the reaction MoO2Cl2* → MoOCl2* + O* on Mo(321) precovered with 7.2 CO per nm², 1.11 nm² cell; rev-vdW-DF2 (remark: the layer rearranges into a higher form than its reference, and a lower one may exist); Mo-O distance in the transition state (breaking bond): 2.56 Å; magnitude of the transition state's imaginary frequency (rigid slab): 96 cm-1; net Bader charge on the adsorbate in the transition state: -2.34 e; zero-point correction to the forward barrier: -0.03 eV